{"formula": "α-cristobalite SiO₂(101) with a single-silanol density of 4.9 nm⁻²", "case": "band of the rock of CH3 bonded to N (mixed with the N-C stretch of CH3 bonded to N; antisymmetric deformation of CH3 bonded to N; the highest in wavenumber of 3 such; one mode per cell) at the reacting site after the step O-Hf(C5H5)(NMe2)2* → O-HfH(C5H5)(NMe2)* + MeN=CH2 (earlier: HfCp(NMe2)3 binds at O-H and loses NMe2 as HNMe2), 1.6 nm² supercell", "xc": "PBEsol", "remark": "not checked against measurements; the product may have lower forms; rough, from few k-points", "infrared intensity (per cell, summed over both in-plane directions) [km/mol]": 20}